Calculated properties

Formula & Symmetry & Method & Result \\
\hline
Cl$_{6}$OsPb & C2/c & r²SCAN+rVV10 & sizes of spin moments (with spin-orbit coupling, Os) 1.05 μB \\
In$_{5}$Pt & I4/mcm & DFT-r2SCAN & colour CIELAB (L*) 89; colour CIELAB (a*) 0.00; colour CIELAB (b*) 2; colour CIELAB (C*) 2 \\